Relaxed structures from a DFT study of these cases:
- bis(cyclopentadienyl)ruthenium adsorbed on 4H-SiC(0001), with one OH on each top Si atom
- the reaction O-H* + RuCp2 → O-Ru(C5H5)* + CpH (RuCp2 = bis(cyclopentadienyl)ruthenium) on 4H-SiC(0001), with one OH on each top Si atom

They can include metastable forms and reference structures, such as a clean host or a free molecule. Learned potentials proposed many of the starting structures, and made any amorphous part.

A slab (C53H28O12RuSi48), relaxed in r2SCAN+rVV10 with the first 36 atoms held:
142
Lattice="10.6518 0 0 -5.3259 9.2248 0 0 0 32.5" pbc="T T F"
H 0 0 6
H 5.326 0 6
H 2.663 1.538 6
H 7.989 1.538 6
H 0 3.075 6
H 5.326 3.075 6
H -2.663 4.613 6
H 2.663 4.613 6
H 0 6.15 6
H 5.326 6.15 6
H -2.663 7.688 6
H 2.663 7.688 6
C 0 0 7.098
C 5.326 0 7.098
C 2.663 1.537 7.098
C 7.989 1.537 7.098
C 0 3.075 7.098
C 5.326 3.075 7.098
C -2.663 4.612 7.098
C 2.663 4.612 7.098
C 0 6.15 7.098
C 5.326 6.15 7.098
C -2.663 7.687 7.098
C 2.663 7.687 7.098
Si 3.551 0 7.729
Si 8.877 0 7.729
Si 0.888 1.537 7.729
Si 6.214 1.537 7.729
Si -1.775 3.075 7.729
Si 3.551 3.075 7.729
Si 0.888 4.612 7.729
Si 6.213 4.612 7.729
Si -1.775 6.15 7.729
Si 3.551 6.15 7.729
Si -4.438 7.687 7.729
Si 0.888 7.687 7.729
C 3.55 0.001 9.618
C 8.878 0.002 9.616
C 0.889 1.536 9.617
C 6.213 1.536 9.618
C -1.775 3.076 9.616
C 3.551 3.075 9.617
C 0.888 4.612 9.616
C 6.212 4.611 9.616
C -1.776 6.152 9.616
C 3.55 6.151 9.617
C -4.438 7.686 9.618
C 0.888 7.688 9.615
Si 2.663 1.539 10.248
Si 7.989 1.539 10.245
Si 0.001 3.073 10.244
Si 5.325 3.073 10.247
Si -2.664 4.615 10.243
Si 2.663 4.612 10.246
Si 5.325 6.148 10.247
Si 0 6.15 10.243
Si -2.662 7.689 10.248
Si 2.664 7.691 10.244
Si -5.325 9.223 10.246
Si 0 9.222 10.248
C 2.663 1.543 12.135
C 7.989 1.541 12.13
C 0 3.071 12.126
C 5.325 3.069 12.132
C -2.665 4.618 12.125
C 2.663 4.614 12.128
C 0.002 6.148 12.121
C 5.324 6.144 12.131
C -2.662 7.692 12.133
C 2.665 7.695 12.125
C -5.324 9.221 12.131
C -0.001 9.219 12.133
Si 1.777 0.006 12.769
Si 7.1 0.004 12.764
Si 4.439 1.529 12.769
Si 9.765 1.532 12.76
Si 1.773 3.082 12.768
Si 7.101 3.081 12.761
Si -0.886 4.612 12.751
Si 4.436 4.605 12.768
Si -3.552 6.158 12.762
Si 1.777 6.157 12.758
Si -0.885 7.676 12.775
Si 4.438 7.681 12.764
C -0.885 4.605 14.628
C 1.788 6.169 14.63
C 1.782 0.018 14.664
C 7.104 0.014 14.657
C 4.442 1.519 14.664
C 9.769 1.523 14.655
C 1.768 3.094 14.671
C 7.108 3.091 14.656
C 4.441 4.592 14.663
C -3.546 6.166 14.656
C -0.88 7.662 14.667
C 4.447 7.672 14.659
Si -0.015 3.078 15.239
Si -2.64 4.635 15.23
Si 7.996 1.55 15.258
Si 2.672 1.561 15.27
Si 5.338 3.054 15.268
Si 2.667 4.644 15.269
Si 0.028 6.119 15.316
Si 5.338 6.128 15.265
Si -2.645 7.704 15.273
Si 2.672 7.697 15.258
Si -5.314 9.208 15.261
Si 0.008 9.194 15.274
O 2.777 1.647 16.923
O 8.114 1.619 16.911
O 5.453 2.971 16.918
O -0.086 3.053 16.925
O -2.544 4.704 16.899
O 2.722 4.732 16.919
O 0.171 5.978 16.899
O 5.449 6.046 16.917
O -2.574 7.782 16.923
O 2.794 7.77 16.907
O 0.098 9.114 16.925
O -5.239 9.169 16.918
H -0.746 2.4 17.23
H 1.918 5.189 17.25
H 7.324 1.991 17.334
H 2.029 2.089 17.346
H 4.668 2.573 17.326
H 7.313 5.085 17.309
H 4.642 5.695 17.325
H 1.959 8.027 17.33
H -3.364 8.185 17.316
H -0.663 8.653 17.312
H 4.615 8.779 17.312
Ru -0.782 4.795 18.335
H -0.741 7.177 19.864
C 0.392 5.23 20.003
C -1.931 5.278 20.01
H 1.429 5.53 19.987
H -2.949 5.64 19.954
C -0.756 6.101 19.952
H 0.513 2.992 20.098
C -1.534 3.903 20.121
C -0.101 3.882 20.086
H 8.464 3.048 20.206

A slab (C58H34O12RuSi48), relaxed in r2SCAN+rVV10 with the first 36 atoms held:
153
Lattice="10.6518 0 0 -5.3259 9.2248 0 0 0 32.5" pbc="T T F"
H 0 0 6
H 5.326 0 6
H 2.663 1.538 6
H 7.989 1.538 6
H 0 3.075 6
H 5.326 3.075 6
H -2.663 4.613 6
H 2.663 4.613 6
H 0 6.15 6
H 5.326 6.15 6
H -2.663 7.688 6
H 2.663 7.688 6
C 0 0 7.098
C 5.326 0 7.098
C 2.663 1.537 7.098
C 7.989 1.537 7.098
C 0 3.075 7.098
C 5.326 3.075 7.098
C -2.663 4.612 7.098
C 2.663 4.612 7.098
C 0 6.15 7.098
C 5.326 6.15 7.098
C -2.663 7.687 7.098
C 2.663 7.687 7.098
Si 3.551 0 7.729
Si 8.877 0 7.729
Si 0.888 1.537 7.729
Si 6.214 1.537 7.729
Si -1.775 3.075 7.729
Si 3.551 3.075 7.729
Si 0.888 4.612 7.729
Si 6.213 4.612 7.729
Si -1.775 6.15 7.729
Si 3.551 6.15 7.729
Si -4.438 7.687 7.729
Si 0.888 7.687 7.729
C 3.551 0.001 9.617
C 8.877 0.001 9.616
C 0.888 1.536 9.617
C 6.213 1.536 9.617
C -1.775 3.076 9.616
C 3.551 3.076 9.617
C 0.888 4.612 9.616
C 6.213 4.611 9.617
C -1.775 6.151 9.616
C 3.551 6.151 9.616
C -4.438 7.686 9.617
C 0.888 7.687 9.617
Si 2.664 1.539 10.246
Si 7.989 1.539 10.245
Si 0 3.073 10.245
Si 5.325 3.073 10.246
Si -2.663 4.614 10.245
Si 2.663 4.614 10.245
Si 0 6.149 10.246
Si 5.326 6.148 10.246
Si -2.663 7.689 10.246
Si 2.663 7.689 10.245
Si -5.326 9.223 10.245
Si 0 9.223 10.247
C 2.664 1.542 12.13
C 7.989 1.542 12.128
C 0 3.07 12.127
C 5.325 3.07 12.13
C -2.663 4.617 12.127
C 2.663 4.617 12.128
C 0 6.146 12.129
C 5.326 6.146 12.129
C -2.662 7.692 12.129
C 2.663 7.692 12.128
C 0 9.221 12.131
C 5.326 9.22 12.128
Si 1.775 0.006 12.764
Si 7.102 0.007 12.764
Si 4.438 1.531 12.768
Si 9.765 1.531 12.762
Si 1.775 3.082 12.762
Si 7.102 3.082 12.762
Si -0.888 4.606 12.761
Si 4.438 4.606 12.764
Si -3.551 6.156 12.764
Si 1.777 6.157 12.763
Si -0.888 7.681 12.766
Si 4.438 7.681 12.764
C 1.78 0.017 14.654
C 7.107 0.019 14.655
C 4.443 1.52 14.665
C 9.77 1.52 14.654
C 1.78 3.093 14.653
C 7.107 3.093 14.651
C -0.884 4.594 14.651
C 4.444 4.596 14.656
C -3.546 6.167 14.656
C 1.782 6.168 14.654
C -0.883 7.669 14.659
C 4.443 7.67 14.656
Si 2.671 1.558 15.264
Si 8.001 1.56 15.262
Si 0.011 3.055 15.261
Si 5.34 3.058 15.265
Si -2.651 4.633 15.262
Si 2.675 4.632 15.263
Si 0.013 6.126 15.259
Si 5.338 6.131 15.266
Si -2.652 7.708 15.267
Si 2.674 7.709 15.267
Si -5.315 9.205 15.264
Si 0.013 9.202 15.271
O 2.747 1.637 16.913
O 8.096 1.655 16.912
O 0.116 2.984 16.91
O 5.478 3.004 16.911
O -2.542 4.704 16.911
O 2.785 4.702 16.912
O 0.121 6.034 16.904
O 5.438 6.061 16.915
O -2.56 7.786 16.915
O 2.771 7.794 16.917
O -5.216 9.133 16.913
O 0.151 9.123 16.914
H 1.945 2.018 17.306
H 7.326 2.106 17.294
H -0.68 2.616 17.325
H 1.977 5.039 17.329
H 7.312 5.06 17.331
H -0.648 5.612 17.32
H 4.642 5.694 17.328
H -3.351 8.175 17.321
H 1.984 8.199 17.317
H 4.644 8.752 17.323
H 4.687 2.696 17.377
H -0.604 8.741 17.388
H 3.915 1.2 18.89
H -1.575 6.811 18.964
H 6.61 1.044 19.053
H 1.117 6.674 19.149
C 4.502 1.192 19.796
C 5.928 1.117 19.885
C -0.997 6.797 19.876
C 0.428 6.732 19.978
Ru -0.264 8.6 20.859
C 3.982 1.25 21.126
C -1.53 6.858 21.201
C 6.286 1.129 21.267
H 2.94 1.316 21.395
C 0.774 6.754 21.364
H -2.576 6.91 21.461
H 7.29 1.088 21.662
H 1.773 6.713 21.768
C 5.084 1.209 22.035
C -0.436 6.832 22.119
H 5.019 1.238 23.111
H -0.511 6.862 23.195
